{"compound": "monoclinic AlNbO4", "space_group": "C2/m", "system": "under +5.4% shear between [001] and [010]", "method": "PW91", "remark": "doubtful", "mean electron effective mass [m_e]": 1.36}
{"compound": "hexagonal close-packed Pt", "method": "AM05", "density of states within about 0.2 eV of the Fermi level [states/eV per atom]": 1.983, "mean Fermi velocity [10⁵ m/s]": 3.593}
{"compound": "RbAsF6", "space_group": "R-3", "method": "PBE", "shear modulus (Hill average) [GPa]": 5.63, "Young's modulus (Hill average) [GPa]": 14.10, "elastic constant C11 [GPa]": 18.28, "elastic constant C12 [GPa]": 4.57, "elastic constant C13 [GPa]": 3.89}
{"compound": "AuBr", "system": "atomically thin sheet, +1% in-plane biaxial strain", "method": "r2SCAN", "ionization energy [eV]": 5.6}
{"compound": "Mn3Pb2V3", "space_group": "Pm", "method": "revPBE", "remark": "doubtful: it includes the strain energy of another functional's geometry", "formation energy [eV/atom]": 0.3}
{"compound": "berthierite (FeS4Sb2)", "space_group": "Pnma", "system": "under biaxial strain of +2.4% in the (001) plane", "method": "r2SCAN", "longest distance from Fe to its first shell of neighbours [Å]": 2.421, "strain normal to the (001) plane [%]": -2.122}
{"compound": "Mg2CdHg2Te5", "space_group": "I-4m2", "system": "+3% biaxial strain in the (110) plane", "method": "PET-MAD-S 1.6 (machine-learned potential)", "volume [Å³/atom]": 35}
{"compound": "ordered In0.5Al0.5N", "space_group": "P3m1", "method": "PBE", "volume [Å³/atom]": 13}